According to r²SCAN, As substituting for S (site 2 of 3) in Cd2STe (space group P3m1) (1 in 9) has a lattice constant a of 4.389 Å, a lattice constant c of 21.70 Å, a mean distance from the doped site to its 4 nearest neighbours of 2.597 Å and a change in volume per atom of -0.047 %.
At the GGA-PBEsol level, a neutral S interstitial (S(i)) in S3Ti2 (space group P-31c) (40 atoms/cell) shows a density of states within about 0.4 eV of the Fermi level of 0.541 states/eV per atom.
According to HISS, a neutral Ge-on-Mo antisite (GeMo) in GeMoSi3W (space group P4/mmm) (48 atoms/cell) has a density of states within about 0.4 eV of the Fermi level of 0.134 states/eV per atom.
At the vdW-DF-C09 level, Mn substituting for Ti in orthorhombic LaTiO3 (space group Pnma) (1 in 8) shows a spin polarisation near the Fermi level of -17.59 %, a net spin moment of the cell of 2.788 μB and a largest spin moment on one atom of 4.192 μB.
According to PBEsol+DMFT, the (010) surface of MoO8VW2 (space group Cmmm) (film thickness 6.8 Å) has a largest lasting moment of a d shell in the paramagnet of 2.574 μB and a largest instantaneous moment of a d shell of 2.789 μB.
According to HSE06, B4Co4La (space group P42/n) has a calculated band gap of 0.00 eV.
According to HSEsol, an atomically thin sheet of NiO2 has an ionization potential of 9.91 eV.
According to r²SCAN, a substitutional Pt impurity at the Ni site (PtNi) in HfNi4Ti (space group F-43m) (substitution level 1/16) has a density of states within about 0.4 eV of the Fermi level of 0.948 states/eV per atom.
According to GGA-PBEsol, CdMgO6Sn2 (space group R3) has a hole mass (harmonic mean over directions) of 2.127 m_e, a shear modulus (Hill average) of 61.05 GPa, a Young's modulus (Hill average) of 160.6 GPa, a highest zone-centre vibration of the computed cell of 609.6 cm⁻¹, an energy of mixing from CdSnO3 and MgSnO3 in the R-3 structure of 6.114 meV/atom and a Poisson's ratio (Hill average) of 0.315.
According to MACE-MPA-0 (machine-learned potential), UMoC2 (space group Pnma) has an energy of formation of -0.37 eV per atom.
According to GGA-PBEsol, a neutral Au vacancy (site 2 of 3) in PdAu5In2 (space group Pbam) (32-atom cell) has a density of states within about 0.4 eV of the Fermi level of 0.364 states/eV per atom.
According to r²SCAN, a neutral As vacancy (site 4 of 5) in Ga5AlPAs5 (space group Cm) (36-atom cell) has a mean outward shift of the defect site's first shell of neighbours of -0.226 Å and a largest shift of a host atom of 0.607 Å.
According to HSE06, the (100) surface of O4Ra2Zr (space group I4/mmm) (film thickness 10.5 Å) has an electron affinity of 1.10 eV.
According to LDA, an atomically thin sheet of BiBrPo (space group P3m1) (3-layer) (remark: doubtful: the k-mesh, or the interpolation on it, may be too coarse) has a work function of 4.20 eV.
At the GGA-PBEsol level, the (100) surface of Ag2BaGeS4 (space group I222) (film thickness 10.0 Å) (remark: doubtful: a label or description may not fit the structure that was computed) shows an ionization potential of 5.07 eV.
According to r²SCAN, the (110) surface of Al4Ni2PtRu (space group P4mm) (film thickness 10.6 Å) has a work function of 4.83 eV.